According to r2SCAN+rVV10, bis(N,N'-diisopropylacetamidinato)manganese adsorbed on methyl-terminated amorphous SiO₂ with residual OH (2.8 Si-CH₃ and 1.4 OH per nm²), a model of SiOCH (1.45 nm² supercell) (remark: one patch of a glass that a learned potential made; the slab may have a lower form) has a shortest distance from the molecule's N to the surface's H of 1.75 Å and a net Bader charge of the adsorbed molecule of 0.07 e.